When HfZr3C2N2 (space group Pmmm) is calculated with optB86b-vdW, the density of states within about 0.2 eV of the Fermi level is 0.247 states/eV per atom.
We ran DFT-PBEsol on CaAgSi3 (space group I4mm) and found that its density of states within about 0.2 eV of the Fermi level is 0.217 states/eV per atom, its Drude plasma energy (mean over directions) is 5.616 eV, its Drude plasma energy (in the basal plane) is 6.626 eV, its resistivity times mean free path, ρλ (mean over directions) is 16.34 10⁻¹⁶ Ω m² and its resistivity times mean free path, ρλ (in the basal plane) is 12.18 10⁻¹⁶ Ω m².
When GdCuMnGe2 (space group I-4m2) is calculated with MVS, the density of states within about 0.2 eV of the Fermi level is 0.383 states/eV per atom, the spin polarisation near the Fermi level is -41.44 % and the largest spin moment on one atom is 6.837 μB.
We ran DFT-r2SCAN on Rh3Ag (space group Cmmm) and found that its density of states within about 0.2 eV of the Fermi level is 1.606 states/eV per atom, its mean Fermi velocity is 3.197 10⁵ m/s, its Drude plasma energy (mean over directions) is 6.556 eV and its resistivity times mean free path, ρλ (mean over directions) is 5.201 10⁻¹⁶ Ω m².
We ran SCAN on Li3Tl (space group Fm-3m) (pressure: 3 GPa) and found that its density of states within about 0.2 eV of the Fermi level is 0.340 states/eV per atom and its mean Fermi velocity is 9.413 10⁵ m/s.
We ran optB88-vdW on Pd8Te (space group I4/mmm) ([001] axis strained uniaxially by +2%) and found that its density of states within about 0.2 eV of the Fermi level is 1.042 states/eV per atom.
We ran DFT-r2SCAN on Ta2WCN2 (space group Amm2) and found that its density of states within about 0.2 eV of the Fermi level is 0.060 states/eV per atom, its Drude plasma energy (mean over directions) is 1.673 eV and its resistivity times mean free path, ρλ (mean over directions) is 90.45 10⁻¹⁶ Ω m².
When ZrZnGa2 (space group P4/mmm) is calculated with DFT-PBEsol, the density of states within about 0.2 eV of the Fermi level is 0.241 states/eV per atom, the mean Fermi velocity is 9.109 10⁵ m/s, the shear modulus (Hill average) is 72.01 GPa, the Young's modulus (Hill average) is 178.4 GPa, the elastic constant C11 is 200.8 GPa and the elastic constant C12 is 66.58 GPa.
When Mg7In (space group P-6m2) is calculated with DFT-PBEsol, the density of states within about 0.2 eV of the Fermi level is 0.412 states/eV per atom.
We ran OFR2 on β-ZrSi (space group Cmcm) and found that its density of states within about 0.2 eV of the Fermi level is 0.282 states/eV per atom.
When Rh5Ag (space group P4/mmm) (pressure: 4 GPa) is calculated with DFT (LDA), the density of states within about 0.2 eV of the Fermi level is 1.301 states/eV per atom.
When RhIn2 (space group I4/mcm) is calculated with optB88-vdW (remark: doubtful), the density of states within about 0.2 eV of the Fermi level is 0.553 states/eV per atom.
When PdInNiSn2 (space group P3m1) is calculated with optB86b-vdW, the density of states within about 0.2 eV of the Fermi level is 0.525 states/eV per atom.
When Y2Mn2FeCoGe4 (space group C222) is calculated with optB88-vdW, the density of states within about 0.2 eV of the Fermi level is 0.566 states/eV per atom, the spin polarisation near the Fermi level is -1.79 % and the largest spin moment on one atom is 2.729 μB.
When GdPt5Al2 (space group I4/mmm) is calculated with LDA+U+SOC, the density of states within about 0.2 eV of the Fermi level is 0.236 states/eV per atom, the largest spin moment on one atom is 6.846 μB and the largest orbital moment on one atom, in size is 0.013 μB.
When Zr2CN (space group Pmmn) is calculated with MS0, the density of states within about 0.2 eV of the Fermi level is 0.203 states/eV per atom.